Calculated properties

Calculations on ZrO$_{2}$:(Ga,Nb) in the polar Pca2₁ phase, on 6.25% and 6.25% of cation sites respectively (no applied stress, one SQS realization with cell contents Zr$_{28}$Ga$_{2}$Nb$_{2}$O$_{64}$) with DFT (PBEsol) (remark: not checked against measurements) yield a mean optical permittivity of 5.58.
With r²SCAN+rVV10//rev-vdW-DF2, we obtain for O elimination from cyclo[C(CH$_{2}$CH$_{3}$)(O)CHCHCHCH]* to give (EtCp)* + O* on Ni(111) (remark: not checked against measurements) a reaction energy (each species adsorbed separately) of -0.94 eV.
With r²SCAN+rVV10, we obtain for GaMe3 adsorbed on bare monoclinic ZrO2(-111) (coverage 0.75 per nm², intact) a deformation energy of the surface of 0.20 eV, a deformation energy of the adsorbate of 0.29 eV, an interaction energy of the deformed adsorbate and surface of -2.06 eV and a nonlocal dispersion term of the adsorption energy of -0.48 eV.
With r²SCAN+rVV10//rev-vdW-DF2, we obtain for CH$_{3}$CH(CH$_{3}$)NCHCHNC(CH$_{2}$)CH$_{3}$ adsorbed on the Ni/Si termination of NiSi(111) (remark: the same calculation in rev-vdW-DF2 missed its lab check on binding energies) a harmonic free energy of adsorption at 10 Pa (200 °C) of -3.07 eV, a harmonic free energy of adsorption at 10 Pa (300 °C) of -2.72 eV and a harmonic free energy of adsorption at 10 Pa (400 °C) of -2.37 eV.
Calculations on cleavage of hydrogen from surface-bound CH$_{2}$NH, with CH$_{2}$N and H both staying adsorbed, on NbSi$_{2}$(10$\bar{1}$2) terminated by silicon with r²SCAN+rVV10//rev-vdW-DF2 (remark: not checked against measurements; the surface itself rearranges) yield a reaction energy (each species adsorbed separately) of -0.38 eV.
With transition-state theory on PBEsol with r²SCAN+rVV10's prefactor, we obtain for a lone Cu adatom on two epitaxial W monolayers strained to the in-plane lattice of the underlying Ta(110) (remark: not checked against measurements; the added element's arrangement is assumed) a rate per path of hopping in the easiest direction (25 °C) of 370000 s⁻¹, a rate per path of hopping in the easiest direction (100 °C) of 6.7e+06 s⁻¹, a rate per path of hopping in the easiest direction (250 °C) of 1.8e+08 s⁻¹ and a rate per path of hopping in the easiest direction (400 °C) of 1.1e+09 s⁻¹.
Calculations on Bi-substituted SiGe (F-43m, 3.7% Bi occupancy on the Ge site, 8.7×10²⁰ cm⁻³) (ordered alloy, neutral dopants in a periodic supercell, undoped r2SCAN lattice parameters, without SOC) with LAK on r²SCAN geometries (remark: the same calculation in HSE06 missed its lab check) yield a Fermi level above the valence band edge of 1.293 eV, an optical effective mass of the electrons of 0.390 m_e and a unscreened plasma energy of 1.75 eV.
With hybrid DFT (HSE06), we obtain for a pair made of a C substitutional on N and a Si substitutional on Al in aluminum nitride (global-minimum configuration found for each charge state) (remark: not checked against measurements) a transition level above valence band (+1/0) of 0.94 eV, a pressure coefficient of the transition level's height above the valence band (+1/0) of -2 meV/GPa and a pressure coefficient of the transition level's depth below the conduction band (+1/0) of 46 meV/GPa.